compound  space group  system  method  work function Φ [eV]  observed
PtCoO2 delafossite(11-20)  -  thickness t = 7.0 Å  r2SCAN+rVV10  4.57  -
Mo3 N4 Ta3(110)  P4mm  thickness t = 6.5 Å  DFT (PBE)  3.62  -
face-centered cubic Hf(110)  -  thickness t = 9.4 Å  DFT (PBEsol)  3.37  Hf (P63/mmc): work function 3.6 eV (thermionic)
Nb1 O4 W1(100)  I-4m2  thickness t = 4.0 Å  RPBE  3.60  -
MoPt  Pmma  (001) surface, 19.6 Å film  DFT (LDA)  5.45  -
Nb1 Ru2 Ta1(110)  P4/mmm  thickness t = 6.4 Å  DFT (PBE)  4.19  -
Al4 Cu1  -  (001) slab, roughly 12 Å in thickness, a {311} face of the cubic parent, outermost aluminum substituted with indium  DFT (PBE)  3.95  -
Al2 Au1 Cu1(100)  P21/m  thickness t = 12.4 Å  DFT (PBEsol)  4.48  -